Simulation summary

B3LYP-D4/C-PCM run on transition state in the aqueous cleavage of the Ge-H bond of GeH2(GeH3)-H (a cluster model of germanium) by water (helped by H3PO4), 3 further explicit waters, etchant at 1 mol/L, direct path with no adduct; at this point: Ge-O forms, Ge-H breaks and 2 H transfers finished: Ge–H_LG distance (LG: leaving group) = 1.788 Å, imaginary frequency magnitude = 761 cm^-1, interatomic distance r(Ge-O) for the developing bond = 2.293 Å, ∠(forming bond, bond to LG) = 174 °
ωB97X-D3(BJ) run on gas-phase reaction of PtCl2(CO) with GeH4 giving the oxidative-addition product PtH(GeH3)Cl2(CO) (remark: a species has a lower, rearranged form; the bond is only partly broken in the product) finished: d(Ge–H) of the broken bond in the product = 1.98 Å, Ge–H Mayer bond order in the product (broken bond) = 0.28, new Pt–Ge bond length in the product = 2.47 Å, Pt–Ge Mayer bond order in the product (new bond) = 0.63, new Pt–H bond length in the product = 1.59 Å, Pt–H Mayer bond order in the product (new bond) = 0.62
B3LYP-D4/C-PCM run on the transition state in the aqueous oxidation of the Ge-H bond of GeH3-H by H2O2 with HF, 3 further explicit waters, etchant at 1 mol/L, its parts already together, one-step oxidation; at this point: Ge-O forms, H-O forms, Ge-H breaks and O-O breaks finished: Ge–H_LG distance (LG: leaving group) = 1.645 Å, imaginary frequency magnitude = 973 cm^-1, interatomic distance r(Ge-O) for the developing bond = 2.955 Å, ∠(forming bond, bond to LG) = 10 °